Calculated properties

Fe13Pt3 [Pm-3m] | r2SCAN | formation enthalpy: -0.16 eV atom⁻¹
ordered CuTe$_{0.5}$Se$_{1.5}$ [No. 9] | HSE06 | calculated band-gap energy: 1.11 eV